First-principles data

TiGaF6 in R-3, Co_Ti, substituted fraction x = 1/4; DFT (LDA) (remark: doubtful: it includes the strain energy of another functional's geometry); substitution energy: 4.99 eV
MoP in P3m1, Zr substituting for Mo, 1 in 18; DFT-HSE06; substitution energy: -0.70 eV
In6NP4As in P3m1, Ge substituting for In (site 2 of 6), 1 in 18; DFT-PBEsol (remark: doubtful); substitution energy: 0.62 eV
TiHfCN in Pmm2, Bi_Ti (next to 2 C and 4 N), substituted fraction x = 1/8; DFT-PBEsol; substitution energy: 7.12 eV
Pd4Ag in C2/m, In_Pd (next to 4 Ag and 8 Pd), substituted fraction x = 1/28; r²SCAN+D3(BJ) (remark: doubtful: it includes the strain energy of another functional's geometry); substitution energy: -1.92 eV
BaZn2Ga6 in P4/mmm, Li_Ga (10-fold site), substituted fraction x = 1/24; PET-OMAD-S (machine-learned potential); substitution energy: -0.79 eV
HgZn2Te3 in Pm, Sb_Zn (site 4 of 4), substituted fraction x = 1/8; PBEsol+D3 (remark: doubtful: it includes the strain energy of another functional's geometry); substitution energy: 2.20 eV
Sr2InSbO6 in C2/m, P_O (3-fold site), substituted fraction x = 1/18; DFT-PBEsol; substitution energy: 6.20 eV